{"compound": "gaseous Mo(O)H2", "system": "name: dihydridooxomolybdenum", "method": "G0W0@ωB97X-D3(BJ)//ωB97X-D3(BJ)", "remark": "not checked against measurements", "binding energy of occupied level 1, counted from the highest, with levels of like energy grouped [eV]": 9.5, "binding energy of occupied level 2, counted from the highest, with levels of like energy grouped [eV]": 10.1, "binding energy of occupied level 3, counted from the highest, with levels of like energy grouped [eV]": 10.9, "binding energy of occupied level 4, counted from the highest, with levels of like energy grouped [eV]": 12.2, "binding energy of occupied level 5, counted from the highest, with levels of like energy grouped [eV]": 12.6, "binding energy of occupied level 6, counted from the highest, with levels of like energy grouped [eV]": 14.0}
{"compound": "ordered Ga0.75Al0.25P", "space_group": "P-43m", "system": "Sb_Ga defect, chemically ordered alloy", "method": "DD-RSH-CAM", "emission linewidth at 300 K for hole capture by the +1 charge state [eV]": 0.27}
{"compound": "a-Si3N4 (NH2 areal density = 4.3 nm⁻², NH areal density = 4.3 nm⁻²)", "system": "etch step (*N)2SiF2 + HF(g) + HF(g) → (*N)SiF3 + *NH + HF(g) (HF breaking the Si-N back bond, with a second HF as the proton's relay; once the site has reacted with 1 HF), reacting Si: initial d(Si-F) = 1.59, 1.60 Å, d(Si-N) = 1.71, 1.73 Å, 1.71 Å bond broken, 1.16 nm² supercell", "method": "r²SCAN+rVV10", "remark": "one patch of a glass that a learned potential made; one site of one small amorphous model; the surface is metastable, as it has a lower form", "ZPE correction to the transition-state energy relative to the separated reactants [eV]": 0.14}
{"compound": "MgZn7Se8", "space_group": "F-43m", "system": "interstitial Ru, an ordered alloy", "method": "G₀W₀@r²SCAN + r²SCAN relaxation energies", "remark": "a lower state may be missing; less sure for a partly filled d or f shell; the host's gap may be too narrow; not converged with the cell's size; not checked against measurements", "double donor level (+/2+) above E_v [eV]": 1.27}
{"compound": "Cu(C2H5)* dissociating to Cu(C2H4)* + H* on Al/Cu-terminated θ-CuAl2(101)", "method": "RPBE//rev-vdW-DF2", "remark": "this method puts whole depositions too far uphill", "reaction energy for separately adsorbed reactants and products [eV]": 0.33}
{"compound": "LaCl3(s)", "space_group": "P63/m", "system": "etch reaction LaCl3(s) + SMe2(g) → LaCl3(SMe2)(g)", "method": "HSE06-D3(BJ)//r²SCAN+rVV10", "remark": "only r2SCAN+rVV10 has a lab check's verdict", "total reaction energy per atom removed [eV]": 2.53}
{"compound": "vacuum-separated ZrO2 (-111) slab containing 6 cation layers and constructed from the monoclinic structure (space group P21/c)", "system": "2 Zr of the second cation layer replaced by La, with 1 O vacancy, per 44 Å² cell, no adsorbates", "method": "r²SCAN+rVV10", "remark": "not checked against measurements; includes a move of the O vacancy to the surface", "solution energy (hexagonal La2O3 consumed, monoclinic ZrO2 formed) [eV per La]": 0.534, "ΔE_vac(doped) − ΔE_vac(undoped) with ΔE_vac taken as dopant-side face minus far face [eV]": -0.02}
{"compound": "hydroxylated (0001) slab of wurtzite ZnO (bridging OH: 5.6 nm⁻²)", "system": "surface Zn atom (bonded to 3 O, and to C of the adsorbate; 1.0 Å below the adsorbate-free surface's top heavy atom) beside reacted GaEt3 (split into C4H10Ga (on O) and C2H5 (on Zn)), surface coverage 0.92 nm⁻²", "method": "r²SCAN ΔSCF on r²SCAN+rVV10 geometries", "remark": "its lab check passed, but had no case like this; the slab has an unscreened polarization field; other products may be lower", "Zn 2p3/2 core-level shift from the substrate line (final-state part only) [eV]": -0.28}
{"compound": "amorphous mixed oxide of indium, gallium and zinc in the atomic proportions 2:1:3", "system": "Zn atom (bonded to 5 O; 3.26 Å from the defect) at an O vacancy (charge 0; the missing O was bonded to 2 In and 1 Zn; nearest metals Zn at 1.3 Å, In at 2.1 Å, In at 2.2 Å, Ga at 2.9 Å and Ga at 3.0 Å)", "method": "LAK on r²SCAN geometries", "remark": "such values missed their lab check; a learned potential made the glass", "⁶⁷Zn quadrupolar coupling constant C_Q [MHz]": 29.0}
{"compound": "SiO2 on (001)-oriented Si0.75Ge0.25 strained to match the silicon lattice", "system": "O vacancy (charge 0; 2.2 Å into the amorphous SiO2 from the interface; nearest its centre are Si at 1.3 Å, Si at 1.4 Å and O at 2.3 Å) in a stack", "method": "PBEsol on HSE06 geometries", "remark": "atoms' shifts narrowly missed their lab check; one small model of the interface; the alloy is an ordered stand-in", "defect-induced initial-state Si 2p core-level shift for one atom 1.3 Å from the defect center [eV]": -0.02, "defect-induced initial-state Si 2p core-level shift for one atom 1.4 Å from the defect center [eV]": -0.05, "defect-induced initial-state O 1s core-level shift for one atom 2.3 Å from the defect center [eV]": 0.04, "defect-induced O 1s core-level binding energy shift (initial-state approximation, mean of 2 atoms at 2.4 Å from the defect centre) [eV]": 0.10, "defect-induced initial-state O 1s core-level shift for one atom 2.5 Å from the defect center [eV]": 0.03, "defect-induced O 1s core-level binding energy shift (initial-state approximation, mean of 2 atoms at 2.6 Å from the defect centre) [eV]": -0.01}
{"compound": "amorphous indium-gallium oxide (3:1 In:Ga)", "system": "O atom (bonded to 4 In; 3.12 Å from the defect) at an O vacancy holding one H (charge +1; as H on metal; the missing O was bonded to 3 In and 1 Ga; nearest metals In at 2.1 Å, Ga at 2.2 Å, In at 2.2 Å, In at 2.5 Å and In at 3.4 Å)", "method": "LAK on r²SCAN geometries", "remark": "such values missed their lab check; a learned potential made the glass", "¹⁷O quadrupole coupling C_Q (eQV_zz/h) [MHz]": 2.28}
{"compound": "monoclinic HfO2", "space_group": "P21/c", "system": "Si on Hf's site next to a vacancy of Hf, charge -3, C1 symmetry, atom: the defect's Si, with 4 O and 1 Hf as neighbours", "method": "r²SCAN", "on-site force constant along the stiffest axis (all other atoms fixed) [eV/Å²]": 60.5, "self-force constant along the middle principal axis with the rest of the lattice frozen [eV/Å²]": 46.3, "on-site force constant along the softest direction (all other atoms fixed) [eV/Å²]": 26.2}
{"compound": "H-terminated Ge(110) (one H per surface Ge atom)", "system": "etch step (*Ge)(*GeH)Ge(OH)2 + HF(g) → (*GeH)GeF(OH)2 + *GeH (HF breaking the Ge-Ge back bond; once the site has reacted with 1 H2O), 1.36 nm² supercell", "method": "r²SCAN+rVV10", "change in outward dipole moment per cell from the initial surface to the adsorbed products [e Å]": -0.09}
{"compound": "a 5-atom Sb cluster on W(110), with half a layer of O in threefold hollows (2×1)", "system": "unreacted with the surface", "method": "RPBE", "remark": "the same calculation in r2SCAN+rVV10 missed its lab check; the flat form isn't level", "E_upright/heaped − E_flat [eV]": 0.70}
{"compound": "amorphous In-Zn oxide (In:Zn = 1:2)", "system": "Zn atom (bonded to 4 O; 3.88 Å from the defect) (the lower in coupling of 2 such) at an O vacancy (charge 0; the missing O was bonded to 4 Zn; nearest metals Zn at 1.6 Å, Zn at 1.7 Å, Zn at 1.8 Å, Zn at 2.4 Å and Zn at 3.4 Å)", "method": "HSE06 on r²SCAN geometries", "remark": "such values missed their lab check; a learned potential made the glass", "⁶⁷Zn quadrupolar coupling constant C_Q [MHz]": 15.8}
{"compound": "ligand-exchange reaction (cod)Pt(CH3)2 + SiH2Cl2 → (cod)PtH(CH3) + SiHCl2CH3 in the gas phase", "system": "cod: 1,5-cyclooctadiene", "method": "transition-state theory with Eckart tunneling on ωB97M-V//ωB97X-D3(BJ)", "remark": "not checked against measurements; part of the path wasn't followed, so the barrier may be higher", "log10(k_∞/cm³ molecule⁻¹ s⁻¹) at 100 °C": -22.9, "log10(k_∞/cm³ molecule⁻¹ s⁻¹) at 200 °C": -21.5, "log10(k_∞/cm³ molecule⁻¹ s⁻¹) at 300 °C": -20.5, "log10(k_∞/cm³ molecule⁻¹ s⁻¹) at 400 °C": -19.8}
{"compound": "abstraction TiBr4(g) + GeH3(g) → TiBr3(g) + GeH3Br(g)", "method": "ωB97M-V//ωB97X-D3(BJ)", "remark": "this method missed its lab check on transition metals' reaction enthalpies", "enthalpy of reaction at 298 K [kJ mol⁻¹]": -73.5, "ΔG_rxn (100 °C, 1 bar) [kJ mol⁻¹]": -81.5, "ΔG_rxn (200 °C, 1 bar) [kJ mol⁻¹]": -83.8, "ΔG_rxn (300 °C, 1 bar) [kJ mol⁻¹]": -86.2, "ΔG_rxn (400 °C, 1 bar) [kJ mol⁻¹]": -88.5}
{"compound": "PtAl2", "space_group": "Fm-3m", "system": "fluorite-type structure, under a constant hydrostatic pressure of 4 GPa, in shear on (001) along [110], other stresses relaxed, stress and strain counted from the hydrostatic state", "method": "r²SCAN", "remark": "not checked against measurements; approximate; only a few wavevectors were tested", "Cauchy stress at the first lattice instability (soft-phonon type) [GPa]": 4.56, "engineering shear strain γ at first instability [%]": 9.5}
{"compound": "amorphous Y2O3 network", "system": "one N2 molecule, at one cell's bottleneck, in a ring of 4 Y and 4 O atoms, centred 1.91 Å from the nearest atom of the undisturbed glass, closest contact N to O 2.32 Å", "method": "r²SCAN+rVV10", "remark": "not checked against measurements; a learned potential made the glass", "overall permeation barrier along the optimal minimum-energy path (MEP) through the glass, referenced to the isolated gas species [eV]": 2.48, "E_a for diffusion (highest transition state on the easiest route through the glass vs. the most stable site) [eV]": 2.39, "ΔE_ZPE for the barrier to permeation [eV]": 0.06}
{"compound": "NH2OH + GeH2(OH)(GeH3) reaction yielding GeH2(OH)(ONH2) + GeH4 in water", "system": "undissociated species, c = 1 mol/L, pure H2O as implicit solvent only", "method": "r²SCAN-D4/SMD//B3LYP-D4", "remark": "checked against only a few measurements", "free-energy change ΔG from reactants to products at 25 °C [kJ mol⁻¹]": -10.0}
{"compound": "the aqueous cleavage of the Si-Si bond of SiF3-SiH2CH3 (a cluster model of carbon-doped silicon) by OH⁻", "system": "3 further explicit waters, etchant at 1 mol/L, associative path", "method": "ωB97M-V/SMD//B3LYP-D4", "remark": "this method missed its lab check", "electronic energy of TS1 (Si–O bond formation and 2 H transfers) relative to the separated reactants [kJ mol⁻¹]": -18.7, "ΔE_elec of the first intermediate (adduct) vs. separated reactants [kJ mol⁻¹]": -139.4, "E_elec of the Si–Si cleavage transition state TS2 relative to the sum of the isolated reactant energies [kJ mol⁻¹]": -30.8, "relative electronic energy of the second intermediate (bond cleaved, new group at the center, separated reactants set to zero) [kJ mol⁻¹]": -42.4, "ΔE_el for separated reactants → TS3 (2 H transferred) [kJ mol⁻¹]": -31.2, "electronic energy of the exit-channel complex relative to the separated-reactant asymptote [kJ mol⁻¹]": -254.2}
{"compound": "Se-substituted SnO2 (P42/mnm, Sn-site dopant fraction x = 4.17%, N_Se = 1.1×10²¹ cm⁻³)", "system": "without spin-orbit coupling, periodic arrangement of neutral dopant atoms, undoped bulk r2SCAN cell dimensions", "method": "r²SCAN", "remark": "not checked against measurements; one dopant per cell can't show mixed charge states", "host-band free-carrier density normalised to the dopant density": 0.00}
{"compound": "SiO2-covered Si(111)", "system": "Si atom (bonded to 1 H at 1.59 Å and 3 Si at 2.34 to 2.35 Å; bonded to the added H; 7.6 Å into the Si from the other interface) at interstitial H (charge +1; 9.0 Å into the Si from the interface) in a stack", "method": "HSE06 ΔSCF", "remark": "atoms' shifts narrowly missed their lab check; one small model of the interface; the frozen core made Si's shifts 12% too large in test molecules", "silicon 2p core-electron binding energy relative to its average inside the Si with the defect absent [eV]": 1.15}
{"compound": "SiHCl2–Cl bond-breaking step SiHCl3* → SiHCl2* + Cl* on Si-terminated CoSi2(111) with 3.6 CO nm⁻² preadsorbed", "system": "1.12 nm² surface supercell", "method": "optB88-vdW//rev-vdW-DF2", "remark": "the same calculation in rev-vdW-DF2 missed its lab check on clean surfaces' barriers", "reaction barrier measured from the adsorbed reactant [eV]": 1.31, "reverse activation barrier from the separately adsorbed products [eV]": 1.62, "E_a,app (from the gas-phase reactant) [eV]": 0.69, "ΔE_a,app (covered − clean), with gas-phase reference states [eV]": 0.08}
{"compound": "F⁻ attack on a GeH2(SiH3)-SiH3 cluster representing SiGe with Ge–Si bond rupture in aqueous medium", "system": "no further explicit solvent waters, etchant at 1 M, direct pathway, no adduct", "method": "ωB97M-V/SMD//B3LYP-D4", "remark": "this method missed its lab check; the change with temperature is unreliable; rough, as its top isn't a saddle; with so few waters the barrier may be far off; ωB97M-V's barriers for Ge and SiGe are far above those from measured etch rates", "ΔG‡ at 80 °C (maximum rise in G from the reactants or any prior minimum) [kJ mol⁻¹]": 98.4, "log10(k_Eyring/s⁻¹) per bond at 80 °C with 1 mol/L etchant": -1.7}
{"compound": "monoclinic Ga2O3", "system": "Ir_Ga defect, 6-fold O-coordinated Ga site, mean distance 2.00 Å, total magnetic moment 1 μB for q = +1 and 0 μB for q = 0", "method": "HSE06 + one-dimensional multiphonon theory", "remark": "other routes probably dominate; such values missed their lab check badly, and real capture can be far faster", "direct MPE electron capture cross section at 300 K (initial charge +1) [cm²]": 1.8e-19, "direct MPE electron capture cross section at 150 K (initial charge +1) [cm²]": 1.6e-19, "direct MPE electron capture cross section at 450 K (initial charge +1) [cm²]": 3.6e-19, "electron trapping coefficient at 300 K via direct multiphonon emission, trap charge state +1 prior to capture [cm³/s]": 4.1e-12, "apparent activation energy for thermally activated electron capture, from σ_n(T) near 300 K, capture at charge +1 [eV]": 0.03}
{"compound": "amorphous InGaZnO4 surface carrying 6.9 × 10¹⁴ OH/cm²", "system": "band of the bend of OH bonded to Ga and Hf (the higher in wavenumber of 2 such; one mode per cell) at the reacting site after the step O-H* + HfCl4 → O-HfCl3* + HCl, 1.2 nm² supercell", "method": "r²SCAN+rVV10", "remark": "not checked against measurements; one small patch, and a learned potential made the glass; the product may have lower forms", "IR band intensity per simulation cell (electric field along the surface normal) [km/mol]": 74}
{"compound": "amorphous In-Ga-Zn oxide (In:Ga:Zn = 1:3:6)", "system": "O atom (neighbours Ga at 1.86 Å (which has 3 O), Zn at 1.93 Å (5 O), Zn at 1.99 Å (4 O); 3.92 Å from the defect) at an O vacancy holding one H (charge 0; as H on metal; the missing O was bonded to 2 Ga and 2 Zn; nearest metals Ga at 1.8 Å, Ga at 2.1 Å, Zn at 2.5 Å, Zn at 2.9 Å and Zn at 2.9 Å)", "method": "HSE06 on r²SCAN geometries", "remark": "a learned potential made the glass; this form is never the stable one in HSE06", "s-projected atomic spin population (PAW sphere) [electrons]": 0.008, "p spin population ρ_p inside the atom's PAW sphere [electrons]": 0.072}
{"compound": "aqueous cleavage of the Ge-Ge bond of Ge(OH)-Ge at a corner of a ten-atom cage cut from germanium and capped with H, as on a (111) face (a cluster model of germanium) by HF", "system": "with 3 extra explicit water molecules and 1 M etchant, via an associative route", "method": "r²SCAN-D4/SMD//B3LYP-D4", "remark": "this method missed its lab check; rough, as its top isn't a saddle; ωB97M-V's barriers for Ge and SiGe are far above those from measured etch rates", "ΔG‡ at 25 °C (maximum rise in G from the reactants or any prior minimum) [kJ mol⁻¹]": 130.1, "log10(k_Eyring/s⁻¹) per bond at 25 °C with 1 mol/L etchant": -10.0}
{"compound": "scission of the Si-N bond of Si(NH2)3-NH2 (a Si3N4 model cluster) by HF2⁻ in aqueous solution", "system": "with 6 extra explicit water molecules and 1 M etchant, via an associative route", "method": "PBE0-D3(BJ)/SMD//B3LYP-D4", "remark": "this method missed its lab check; ωB97M-V's Si-N barriers are far below those from measured etch rates", "ΔG‡ at 25 °C (maximum rise in G from the reactants or any prior minimum) [kJ mol⁻¹]": 27.4, "log10(k_Eyring/s⁻¹) per bond at 25 °C with 1 mol/L etchant": 8.0}
{"compound": "reaction NiCp(NO)* → Ni(Cp)* + NO* on Ni-terminated δ-Ni2Si(100) (axes b < a < c) precovered with 13.4 Si per nm²", "system": "1.05 nm² surface supercell", "method": "harmonic transition-state theory on r²SCAN+rVV10//rev-vdW-DF2", "remark": "the same calculation in rev-vdW-DF2 missed its lab check on clean surfaces' barriers; may be too fast, as any rise to the separated fragments isn't counted", "log10 of the reactive sticking probability at 300 °C": 0.0}
{"compound": "gas-phase reaction between VOCl3 and SiCl2 yielding the insertion product VO(SiCl3)Cl2", "method": "ωB97X-D3(BJ)", "activation entropy on the singlet pathway, T = 298 K, p = 1 bar, separated-reactant reference [J/(mol K)]": -158.7, "zero-point energy correction to the transition-state enthalpy relative to separated reactants, singlet pathway [kJ mol⁻¹]": 1.7}